Simulation summary

Cs₃RbK₂H₆ (C2/m) | r²SCAN + spin-orbit coupling | E_g (r2SCAN+SOC) 2.84 eV
Zn₃(PO₄)₂ (trizinc diphosphate) (P1̄) | r²SCAN + spin-orbit coupling | E_g (r2SCAN+SOC) 3.92 eV
BaSn4(PO4)6 (R-3) | r²SCAN + spin-orbit coupling | E_g (r2SCAN+SOC) 4.55 eV
Zn₂GaTaN₄ (Pmn2₁) | r²SCAN + spin-orbit coupling | E_g (r2SCAN+SOC) 3.00 eV
C3H8N4O2 (P21/c) | r²SCAN + spin-orbit coupling | E_g (r2SCAN+SOC) 3.47 eV
Na₄Mg₃H₁₀ (I4/mmm) | r²SCAN + spin-orbit coupling | E_g (r2SCAN+SOC) 3.63 eV
NaBa₄CuO₄(CO₃)₂ (I4̄2m) | r²SCAN + spin-orbit coupling | E_g (r2SCAN+SOC) 1.53 eV
C₁₂H₂₂CdN₄O₁₄ (P1̄) | r²SCAN + spin-orbit coupling | E_g (r2SCAN+SOC) 3.53 eV
C₂₀H₂₂N₄O₆S₂ (P1̄) | r²SCAN + spin-orbit coupling | E_g (r2SCAN+SOC) 1.78 eV
C₁₇H₁₃FO₄S (P1̄) | r²SCAN + spin-orbit coupling | E_g (r2SCAN+SOC) 2.22 eV
KTe₂O₆ (C2/m) | r²SCAN + spin-orbit coupling | E_g (r2SCAN+SOC) 1.66 eV
C₁₁H₉Cl₂N₃O (P1̄) | r²SCAN + spin-orbit coupling | E_g (r2SCAN+SOC) 3.02 eV
Na₂Sr₂USe₆ (C2/m) | r²SCAN + spin-orbit coupling | E_g (r2SCAN+SOC) 0.70 eV
TlCeF5 (Immm) | r²SCAN + spin-orbit coupling | E_g (r2SCAN+SOC) 1.78 eV
MgSnO₃ (magnesium metastannate) (R3c) | r²SCAN + spin-orbit coupling | E_g (r2SCAN+SOC) 3.19 eV; vs lab value: MgSnO3 (phase not stated): optical gap 3.38 eV (film, direct allowed, spray-deposited from 1:1 Mg:Sn solution, annealed at 500 C, Tauc plot)
LaTiNbO6 (C2) | r²SCAN + spin-orbit coupling | E_g (r2SCAN+SOC) 3.74 eV
K3Sc2RhO6 (C2/m) | r²SCAN + spin-orbit coupling | E_g (r2SCAN+SOC) 2.35 eV
Tl₂UTe₂O₈ (P1̄) | r²SCAN + spin-orbit coupling | E_g (r2SCAN+SOC) 1.84 eV
Bi₂S₃ (bismuth sulphide) (R3̄m) | r²SCAN + spin-orbit coupling | E_g (r2SCAN+SOC) 0.38 eV; vs lab value: Bi2S3 (phase not stated): band gap 1.3 eV (direct, approximate)
RbPbLaCl6 (P-31c) | r²SCAN + spin-orbit coupling | E_g (r2SCAN+SOC) 4.21 eV
Na₂Li₆PtO₆ (R3̄) | r²SCAN + spin-orbit coupling | E_g (r2SCAN+SOC) 2.41 eV
Cs2Li2TiSe4 (C222) | r²SCAN + spin-orbit coupling | E_g (r2SCAN+SOC) 2.18 eV
NaLiPdF₆ (P4₂nm) | r²SCAN + spin-orbit coupling | E_g (r2SCAN+SOC) 2.53 eV
CuSnAsSe3 (P21/m) | r²SCAN + spin-orbit coupling | E_g (r2SCAN+SOC) 0.46 eV